| Compound | Symmetry | Case | Theory | Remark | Result |
|---|---|---|---|---|---|
| CaMgPd2Si2 | P-3m1 | substitutional zinc on the palladium site, on 1 of 18 sublattice sites | PBEsol | - | ΔE_sub 1.16 eV |
| ScAlCl6 | R3 | neutral Cl-on-Al antisite, 32-atom cell | r2SCAN+D3(BJ) | - | M_tot per cell 1.998 μB; maximum site-projected spin moment 0.549 μB |
| Cd2STe | Pmn21 | neutral Cd vacancy (next to 3 S and 1 Te), 32-atom cell, from the pure elements | r2SCAN+rVV10 | - | defect formation energy 3.45 eV |
| InCrS3 | Cmc2_1 | 2D sheet, layer count 1 | r2SCAN+rVV10 | - | maximum site-projected spin moment 2.926 μB |
| SrPt2ZnGe | - | (100) film, about 9 Å thick (on the ordered crystal's own axes), with Ni for the outermost Pt | HSE06 | - | work function Φ 3.39 eV |
| FeZnSn2O6 | R3 | substitutional cobalt on the iron site, on 1 of 4 sublattice sites | LDA | doubtful: it includes the strain energy of another functional's geometry | ΔE_sub 0.87 eV |
| Cu2CoCrO4 | C2/m | substitutional gallium on the chromium site, on 1 of 4 sublattice sites | r2SCAN | - | M_tot per cell 3 μB; maximum site-projected spin moment 2.537 μB |
| BaAu2AlSn | Cmme | substitutional germanium on the tin site, on 1 of 6 sublattice sites | HSE06 | - | ΔE_sub 0.48 eV |
| Fr2NbSeBr5 | I4mm | - | r2SCAN | - | computed maximum bandgap in the neighbourhood of the Fermi energy 1.587 eV; computed energy separation between the highest filled and lowest empty states 1.587 eV |
| WMo3Se6Te2 | P-6m2 | neutral missing selenium atom (site 3 of 3), calculated in a cell of 36 atoms | DD-RSH-CAM | - | computed maximum bandgap in the neighbourhood of the Fermi energy 0.529 eV; computed energy separation between the highest filled and lowest empty states 0.529 eV |
| Co3ZnGa2 | P4/mmm | substitutional aluminum on the cobalt site (next to 8 Ga), on 1 of 12 sublattice sites | SOGGA | doubtful: it includes the strain energy of another functional's geometry | ΔE_sub 1.34 eV |
| MgCdZn4O6 | - | thin film exposing the (100) face, film thickness ca. 13 Å, Miller indices {001} referred to the underlying tetragonal lattice | TASK | - | conduction band minimum below the vacuum level 2.95 eV |